Calculated properties

## Cu4Rh (space group I4/m, No. 87)
SevenNet-l3i5 (machine-learned potential) results
ΔHf: 0.02 eV atom⁻¹

## RhSn2 (space group Fddd, No. 70)
r2SCAN results
ΔHf: -0.30 eV atom⁻¹

## VWCN (space group P3m1, No. 156)
LDA results
remark: doubtful: it includes the strain energy of another functional's geometry
ΔHf: -0.59 eV atom⁻¹

## RuCoIr6 (space group P4/mmm)
r2SCAN results
remark: doubtful: it includes the strain energy of another functional's geometry
ΔHf: 0.03 eV atom⁻¹

## La2PBr2 (space group P-3m1, No. 164)
MACE-MPA-0 (machine-learned potential) results
remark: doubtful: it includes the strain energy of another functional's geometry
ΔHf: -1.96 eV atom⁻¹

## KBiTi2O6 (space group R3, No. 146)
MACE-MPA-0 (machine-learned potential) results
ΔHf: -2.56 eV atom⁻¹

## ZrNi2Ge (space group P63/mmc, No. 194)
SevenNet-l3i5 (machine-learned potential) results
ΔHf: -0.63 eV atom⁻¹

## HgPbSTe (space group R3m, No. 160)
r2SCAN results
ΔHf: -0.21 eV atom⁻¹

## L10 iron palladium
r2SCAN results
remark: doubtful: it includes the strain energy of another functional's geometry
ΔHf: -0.11 eV atom⁻¹

## Hf3Ir2PdZnIn2 (space group Amm2, No. 38)
PBEsol results
ΔHf: -0.67 eV atom⁻¹

## HfTa2VC3 (space group R3m, No. 160)
PBEsol results
ΔHf: -0.64 eV atom⁻¹

## CdSn3S3Se (space group R3m, No. 160)
WC results
remark: doubtful: it includes the strain energy of another functional's geometry
ΔHf: -0.54 eV atom⁻¹

## BaAg2ZnPb (space group Imm2, No. 44)
PBEsol results
ΔHf: -0.22 eV atom⁻¹

## ScWF6 (space group Fm-3m, No. 225)
r2SCAN results
ΔHf: -3.00 eV atom⁻¹

## InNbP2O8 (space group C2/m, No. 12)
HSE06 results
ΔHf: -2.35 eV atom⁻¹

## Ta4Te5S3 (space group Cm, No. 8)
PET-OMat-S (machine-learned potential) results
remark: doubtful: it includes the strain energy of another functional's geometry
ΔHf: -0.60 eV atom⁻¹